Computed values

Ge(PO4)F (space group Pnma), at 600 K by r²SCAN => median mean free path of heat-carrying phonons 12 nm, median group speed of heat-conducting phonon modes 3.6 km s⁻¹, median relaxation time τ of the heat carriers 2.6 ps
Cd4ZnS5 (space group R3m) by r²SCAN => vibrational Helmholtz energy A_vib at 50 K 32 meV per atom, vibrational Helmholtz energy A_vib at 100 K 27 meV per atom, vibrational Helmholtz energy A_vib at 200 K 6 meV per atom, vibrational Helmholtz energy A_vib at 298 K -26 meV per atom, vibrational Helmholtz energy A_vib at 600 K -165 meV per atom, vibrational Helmholtz energy A_vib at 1000 K -409 meV per atom
laurite (ruthenium disulfide), electrons in the conduction band by r2SCAN + SOC (remark: The undoped crystal's own electrons and holes change the coefficient by 10 μV/K or more up to 10¹⁸ per cm³ at 900 K, and the second set's often at heavier doping and lower temperature too. Those values hang on the gap, and on giving electrons and holes the same relaxation time. r2SCAN usually makes a gap too narrow. HSE06 gives these bands a gap of 1.72 eV) => Seebeck coefficient at 600 K and a carrier concentration of 1e+18 cm⁻³ -457 uV/K, Seebeck coefficient at 600 K and a carrier concentration of 1e+19 cm⁻³ -264 uV/K, Seebeck coefficient at 600 K and a carrier concentration of 1e+20 cm⁻³ -100 uV/K
Cu2Ge3O8 (space group C2/m), at 600 K by r²SCAN => lattice thermal conductivity κL 5.2 W m⁻¹ K⁻¹, isotopically pure κph 5.3 W m⁻¹ K⁻¹, κL at 100 nm grain size 4.0 W m⁻¹ K⁻¹, thermal diffusivity α (lattice only) 1.4 mm²/s, constant-volume heat capacity 3.67 MJ/(m³ K), heat-capacity-weighted relative anharmonic linewidth (% of phonon frequency) 4.1
Na3FeS3 (space group P2_1/c), at 300 K by r²SCAN => frequency at which the normalised accumulated lattice thermal conductivity for 100 nm crystallites reaches 50% 42 cm⁻¹, frequency at which the normalised accumulated lattice thermal conductivity for 100 nm crystallites reaches 90% 136 cm⁻¹
Ca3HfZr2N6 (space group C2/m) by r²SCAN => one-dimensional rms displacement of Ca atoms at 298 K 0.065 Å, one-dimensional rms displacement of Hf atoms at 298 K 0.058 Å, one-dimensional rms displacement of Zr atoms at 298 K 0.059 Å, one-dimensional rms displacement of N atoms at 298 K 0.065 Å
Sr2ZnBiAs (space group P21/m) by r2SCAN+rVV10 => Sr-projected ⟨ωph⟩ 102 cm⁻¹, Zn-projected ⟨ωph⟩ 135 cm⁻¹, Bi-projected ⟨ωph⟩ 69 cm⁻¹, As-projected ⟨ωph⟩ 148 cm⁻¹
ordered GaSb0.5P0.5 (space group I-42d) by r²SCAN => dimensionless Fröhlich hole–phonon coupling constant 0.107, hole polaron binding energy 4.2 meV, ⟨ħω_LO⟩ 39 meV